Q: What does r²SCAN+rVV10 give for CrNb2Te6 (C2/m)?
A: The states at the Fermi level per eV per atom of its element (Cr 3d) is 0.25, the states at the Fermi level per eV per atom of its element (Nb 4d) is 0.82, the states at the Fermi level per eV per atom of its element (Te 5s) is 0.010 and the states at the Fermi level per eV per atom of its element (Te 5p) is 0.32.

Q: What does r2SCAN meta-GGA give for YRuZn2 (Pnma)?
A: The states at the Fermi level per eV per atom of its element (Y 4d) is 0.64, the states at the Fermi level per eV per atom of its element (Ru 4d) is 0.73 and the states at the Fermi level per eV per atom of its element (Zn 3d) is 0.018.

Task: estimate the r2SCAN meta-GGA result for CaAu2Al5 (Immm).
Answer: states at the Fermi level per eV per atom of its element (Ca 3d) 0.21, states at the Fermi level per eV per atom of its element (Au 5d) 0.073 and states at the Fermi level per eV per atom of its element (Al 3p) 0.28

Q: What does r2SCAN meta-GGA give for Y3Mg3PdPtCu (P-6)?
A: The states at the Fermi level per eV per atom of its element (Y 4d) is 1.25, the states at the Fermi level per eV per atom of its element (Pd 4d) is 0.14, the states at the Fermi level per eV per atom of its element (Pt 5d) is 0.15 and the states at the Fermi level per eV per atom of its element (Cu 3d) is 0.088.

Task: estimate the r2SCAN meta-GGA result for Mg3NbFe8 (R3m).
Answer: states at the Fermi level per eV per atom of its element (Nb 4d) 0.71 and states at the Fermi level per eV per atom of its element (Fe 3d) 0.62

Q: What does r2SCAN meta-GGA give for SrGaTeO5 (C2/c)?
A: The states at the Fermi level per eV per atom of its element (Sr 4d) is 0.009, the states at the Fermi level per eV per atom of its element (Ga 4s) is 0.006, the states at the Fermi level per eV per atom of its element (Ga 4p) is 0.021, the states at the Fermi level per eV per atom of its element (Te 5s) is 0.19, the states at the Fermi level per eV per atom of its element (Te 5p) is 0.026 and the states at the Fermi level per eV per atom of its element (O 2p) is 0.072.

Q: What does r2SCAN meta-GGA give for Y2RhPd (P4/mmm)?
A: The states at the Fermi level per eV per atom of its element (Y 4d) is 0.53, the states at the Fermi level per eV per atom of its element (Rh 4d) is 0.61 and the states at the Fermi level per eV per atom of its element (Pd 4d) is 0.15.

Q: What does r2SCAN meta-GGA give for Ba2Au5In3 (Ibam)?
A: The states at the Fermi level per eV per atom of its element (Ba 5d) is 0.47, the states at the Fermi level per eV per atom of its element (Au 5d) is 0.069, the states at the Fermi level per eV per atom of its element (In 5s) is 0.068 and the states at the Fermi level per eV per atom of its element (In 5p) is 0.62.

Task: estimate the r2SCAN meta-GGA result for Sr3Ni2Zn9 (Immm).
Answer: states at the Fermi level per eV per atom of its element (Sr 4d) 0.70, states at the Fermi level per eV per atom of its element (Ni 3d) 0.62 and states at the Fermi level per eV per atom of its element (Zn 3d) 0.008

Task: estimate the r2SCAN meta-GGA result for HfTiB3 (Cmcm).
Answer: states at the Fermi level per eV per atom of its element (Hf 5d) 0.26, states at the Fermi level per eV per atom of its element (Ti 3d) 0.73 and states at the Fermi level per eV per atom of its element (B 2p) 0.061

Task: estimate the r2SCAN meta-GGA result for Gd4Ru6O19 (I23).
Answer: states at the Fermi level per eV per atom of its element (Gd 5d) 0.023, states at the Fermi level per eV per atom of its element (Gd 4f) 0.008, states at the Fermi level per eV per atom of its element (Ru 4d) 0.67 and states at the Fermi level per eV per atom of its element (O 2p) 0.071

Task: estimate the r2SCAN meta-GGA result for TiRuAs (P-62m).
Answer: states at the Fermi level per eV per atom of its element (Ti 3d) 1.61, states at the Fermi level per eV per atom of its element (Ru 4d) 0.91, states at the Fermi level per eV per atom of its element (As 4s) 0.023 and states at the Fermi level per eV per atom of its element (As 4p) 0.18

Task: estimate the r2SCAN meta-GGA result for Sr4AgIn3 (P4/mmm).
Answer: states at the Fermi level per eV per atom of its element (Sr 4d) 0.45, states at the Fermi level per eV per atom of its element (Ag 4d) 0.026, states at the Fermi level per eV per atom of its element (In 5s) 0.034 and states at the Fermi level per eV per atom of its element (In 5p) 0.64

Task: estimate the r2SCAN meta-GGA result for Y9Al3N2 (P-3m1).
Answer: states at the Fermi level per eV per atom of its element (Y 4d) 0.95, states at the Fermi level per eV per atom of its element (Al 3p) 0.16 and states at the Fermi level per eV per atom of its element (N 2p) 0.091

Task: estimate the r²SCAN+rVV10 result for SmGaSb2 (C222_1).
Answer: states at the Fermi level per eV per atom of its element (Sm 5d) 0.13, states at the Fermi level per eV per atom of its element (Ga 4s) 0.026, states at the Fermi level per eV per atom of its element (Ga 4p) 0.12, states at the Fermi level per eV per atom of its element (Sb 5s) 0.018 and states at the Fermi level per eV per atom of its element (Sb 5p) 0.24

Q: What does r2SCAN meta-GGA give for CaIr2Ga2 (P4/nmm)?
A: The states at the Fermi level per eV per atom of its element (Ca 3d) is 0.14, the states at the Fermi level per eV per atom of its element (Ir 5d) is 0.34, the states at the Fermi level per eV per atom of its element (Ga 4s) is 0.049 and the states at the Fermi level per eV per atom of its element (Ga 4p) is 0.25.

Task: estimate the r²SCAN+rVV10 result for Sr3TlBi2 (Immm).
Answer: states at the Fermi level per eV per atom of its element (Sr 4d) 0.074, states at the Fermi level per eV per atom of its element (Tl 6s) 0.039, states at the Fermi level per eV per atom of its element (Tl 6p) 0.32, states at the Fermi level per eV per atom of its element (Bi 6s) 0.003 and states at the Fermi level per eV per atom of its element (Bi 6p) 0.076

Q: What does r2SCAN meta-GGA give for AlW4S8 (F-43m)?
A: The states at the Fermi level per eV per atom of its element (Al 3p) is 0.041, the states at the Fermi level per eV per atom of its element (W 5d) is 1.56 and the states at the Fermi level per eV per atom of its element (S 3p) is 0.15.

Task: estimate the r2SCAN meta-GGA result for Sr2PdAu4Ga3 (P-4m2).
Answer: states at the Fermi level per eV per atom of its element (Sr 4d) 0.36, states at the Fermi level per eV per atom of its element (Pd 4d) 0.26, states at the Fermi level per eV per atom of its element (Au 5d) 0.097, states at the Fermi level per eV per atom of its element (Ga 4s) 0.068 and states at the Fermi level per eV per atom of its element (Ga 4p) 0.57

Q: What does r2SCAN meta-GGA give for BaPdGa3 (I4mm)?
A: The states at the Fermi level per eV per atom of its element (Ba 5d) is 0.49, the states at the Fermi level per eV per atom of its element (Pd 4d) is 0.21, the states at the Fermi level per eV per atom of its element (Ga 4s) is 0.057 and the states at the Fermi level per eV per atom of its element (Ga 4p) is 0.38.

Task: estimate the r2SCAN meta-GGA result for V8MoCr2 (C2/m).
Answer: states at the Fermi level per eV per atom of its element (V 3d) 1.25, states at the Fermi level per eV per atom of its element (Mo 4d) 0.46 and states at the Fermi level per eV per atom of its element (Cr 3d) 0.74

Q: What does r2SCAN meta-GGA give for HfNi9Zn2 (P4/mmm)?
A: The states at the Fermi level per eV per atom of its element (Hf 5d) is 0.24, the states at the Fermi level per eV per atom of its element (Ni 3d) is 0.64 and the states at the Fermi level per eV per atom of its element (Zn 3d) is 0.019.

Task: estimate the r2SCAN meta-GGA result for ordered Ti7Ta0.5Nb0.5 (Amm2).
Answer: states at the Fermi level per eV per atom of its element (Ti 3d) 0.84, states at the Fermi level per eV per atom of its element (Ta 5d) 0.57 and states at the Fermi level per eV per atom of its element (Nb 4d) 0.64

Task: estimate the r2SCAN meta-GGA result for Y2RhGe (P21/m).
Answer: states at the Fermi level per eV per atom of its element (Y 4d) 0.54, states at the Fermi level per eV per atom of its element (Rh 4d) 0.41, states at the Fermi level per eV per atom of its element (Ge 4s) 0.027 and states at the Fermi level per eV per atom of its element (Ge 4p) 0.68